{"formula": "MgPd2Au5", "sg": "Pbam", "case": "neutral Au-on-Pd antisite, 32-atom cell, from the pure elements", "xc": "AM05", "remark": "doubtful: it includes the strain energy of another functional's geometry", "energy of formation [eV]": 0.26}
{"formula": "monoclinic Ga6Te3SeS2", "sg": "Cm, no. 8", "case": "sheet, 1-layer", "xc": "HSE06+D3(BJ)", "calculated min. direct gap [eV]": 2.546}
{"formula": "Ru2Al3", "sg": "I4/mmm", "case": "Ta substituting for Ru, 1 in 10", "xc": "mBEEF", "remark": "doubtful: it includes the strain energy of another functional's geometry", "energy of substitution [eV]": 2.28}
{"formula": "tetragonal La8Si5As", "sg": "I-4, no. 82", "case": "neutral lanthanum vacancy (site 1 of 2), 28-atom supercell, referenced to the pure elements", "xc": "DFT-PBEsol", "energy of formation [eV]": 3.00}
{"formula": "orthorhombic Ti2VSi3", "sg": "Amm2, no. 38", "case": "neutral silicon vacancy (site 2 of 3), 36-atom supercell, referenced to the pure elements", "xc": "PET-OMat-S (machine-learned potential)", "energy of formation [eV]": 1.63}
{"formula": "Cu2RhSe4", "sg": "P2/m", "case": "neutral Se vacancy (next to 2 Cu, 1 Rh and 1 Se), 28-atom cell", "xc": "DFT-r2SCAN", "mean radial shift ⟨Δr⟩ of the defect's first neighbours (negative if inward) [Å]": 0.101, "maximum host-atom displacement [Å]": 0.337}
{"formula": "hexagonal triiron silicide(0001) surface", "sg": "P63/mmc, no. 194", "case": "8.1 Å thick layer", "measured": "bulk Fe3Si (Fm-3m): band gap 0 eV (metallic, no gap)", "xc": "HSEsol", "calculated band gap E_g [eV]": 0.00}
{"formula": "tetragonal YPd3Ga4", "sg": "P4/mmm, no. 123", "case": "palladium-site silver (8-fold site), doped with 8.33% silver", "xc": "DFT-r2SCAN", "unit-cell edge length a [Å]": 4.072, "c-axis lattice parameter [Å]": 8.780, "average distance from the dopant site to its 8 nearest neighbors [Å]": 2.621, "ΔV/V (per-atom volumes) [%]": 0.484}
{"formula": "trigonal Cr3W4CN6", "sg": "P3m1, no. 156", "case": "tungsten-site vanadium (site 3 of 4), doped with 25% vanadium", "xc": "DFT-HSE06", "DOS within ~0.4 eV of E_F [states/eV per atom]": 0.469}
{"formula": "monoclinic SrVP2O8", "sg": "C2/m, no. 12", "case": "neutral oxygen vacancy (site 3 of 3), 48 atoms per supercell", "xc": "BEEF-vdW", "M_tot per cell [μB]": 4.001, "largest atomic spin magnetic moment [μB]": 0.987}
{"formula": "tetragonal BaIr4In6(100) surface", "sg": "I-42m, no. 121", "case": "10.5 Å thick layer", "xc": "DFT-r2SCAN", "DOS within ~0.2 eV of E_F [states/eV per atom]": 0.627}
{"formula": "orthorhombic SrMgAu(010) surface", "sg": "Pnma, no. 62", "case": "8.9 Å thick layer", "xc": "DFT-r2SCAN", "surface energy [J/m²]": 0.71}
{"formula": "monoclinic Au5In2(001) surface", "sg": "C2/c, no. 15", "case": "3.8 Å thick layer", "xc": "DFT-PBEsol", "mean nearest-neighbour (NN) spacing [Å]": 2.675, "separation of the film's two opposite outermost atomic planes [Å]": 4.135, "shortest interatomic distance [Å]": 2.630}
{"formula": "cubic Rh4InSe8(001) surface", "sg": "F-43m, no. 216", "case": "10.5 Å thick layer", "xc": "BEEF-vdW", "remark": "doubtful: it includes the strain energy of another functional's geometry", "surface energy [J/m²]": 0.34}
{"formula": "monoclinic MgCd2HgTe4", "sg": "Pm, no. 6", "case": "neutral magnesium self-interstitial, 32 atoms per supercell", "xc": "LAK", "calculated widest band gap in the vicinity of the Fermi level [eV]": 0.947, "calculated HOMO-LUMO gap [eV]": 0.947}
{"formula": "TaWS2Se2", "case": "selenium-site bromine (next to 1 Ta and 2 W) in a sheet, substituted fraction x = 1/12", "xc": "DFT-PBEsol", "energy of substitution [eV]": -0.19}